According to r2SCAN, fcc rhodium(111) electrodes sandwiching roughly 10 Å of melt-quenched Ta$_{2}$N (the lowest in energy of 3 small samples, listed from the bottom up, close-packed rows parallel, the two leads aligned) (remark: a learned potential made the glass; the film has at least partly crystallized) has a mean Bader charge of the interlayer's Ta atoms of 1.15 e and a mean Bader charge of the interlayer's N atoms of -1.74 e.